First-principles data

With r2SCAN+rVV10, we obtain for a free-standing (100) slab of antipolar orthorhombic (Pbca) Hf0.5Zr0.5O2 with 4 cation layers (Miller indices referred to a 10.0 × 5.2 × 5.1 Å cell, alternating Hf and Zr planes, clean surface) (remark: this method missed its lab check) a relative change in interlayer spacing from the bulk value for cation layers 1 and 2 (layer 1 at the surface, mean of the two faces) of -2.4 % and a relative change in interlayer spacing from the bulk value for cation layers 2 and 3 (layer 1 at the surface, mean of the two faces) of 0.4 %.
With r2SCAN+rVV10, we obtain for a Pca2_1 HfO2 (011) slab in vacuum (8 cation layers) (polar axis along c, 3 NH3 adsorbed on each surface per 37 Å² cell) (remark: not checked against measurements) a (d_1,2 − d_bulk)/d_bulk for cation planes numbered from the +P face of -15.1 %, a (d_2,3 − d_bulk)/d_bulk for cation planes numbered from the +P face of 8.4 %, a (d_3,4 − d_bulk)/d_bulk for cation planes numbered from the +P face of -1.9 %, a (d_4,5 − d_bulk)/d_bulk for cation planes numbered from the +P face of 3.4 %, a (d_5,6 − d_bulk)/d_bulk for cation planes numbered from the +P face of -1.7 % and a (d_6,7 − d_bulk)/d_bulk for cation planes numbered from the +P face of 2.9 %.
With r2SCAN+rVV10, we obtain for a free-standing (010) slab of monoclinic (P21/c) ZrO2 with 6 cation layers (HCl adsorbed on both faces, 1 per 27 Å² on each) (remark: not checked against measurements) a relative change in interlayer spacing from the bulk value for cation layers 1 and 2 (layer 1 at the surface, mean of the two faces) of 0.0 %, a relative change in interlayer spacing from the bulk value for cation layers 2 and 3 (layer 1 at the surface, mean of the two faces) of 0.4 % and a relative change in interlayer spacing from the bulk value for cation layers 3 and 4 (layer 1 at the surface, mean of the two faces) of -0.2 %.